PET-OMat-S (machine-learned potential) predicts that Ni<sub>6</sub>GaSi<sub>2</sub> (P-62m) has a lowest optical phonon frequency at Γ (imaginary shown as negative) of 123.7 cm⁻¹.
r²SCAN predicts that wurtzite CdSe (P63mc) has a lowest optical phonon frequency at Γ (imaginary shown as negative) of 31.87 cm⁻¹.
GGA-PBE predicts that GeSiO<sub>4</sub> (Cmmm) (+1.12% [001]/[100] shear strain) has a lowest optical phonon frequency at Γ (imaginary shown as negative) of 178.7 cm⁻¹.
GGA-PBE predicts that hafnium oxide (P4<sub>2</sub>/nmc) has a lowest optical phonon frequency at Γ (imaginary shown as negative) of 57.09 cm⁻¹, an average ε<sub>∞</sub> of 4.925, an isotropically averaged refractive index n(λ → ∞) of 2.219 and an extraordinary minus ordinary refractive index of -0.111. In the lab, HfO2 (phase not stated) shows an electronic permittivity of 4 (from refractive index squared) and a refractive index of 1.95 (infrared).